Within r2SCAN, intermetallic Ca2Ag3Au2 (#12) is found to have a σ_abs/V for a small spherical nanoparticle in water at λ = 400–700 nm of 34 μm²/μm³ and a σ_abs/V for a small spherical nanoparticle in water at λ = 700–1350 nm of 5.3 μm²/μm³.
Within r2SCAN, intermetallic Au2InBi (#166) is found to have a reflectivity for light of wavelength 450 nm of 78 %, a reflectivity for light of wavelength 550 nm of 78 %, a reflectivity for light of wavelength 633 nm of 82 % and a reflectivity for light of wavelength 650 nm of 82 %.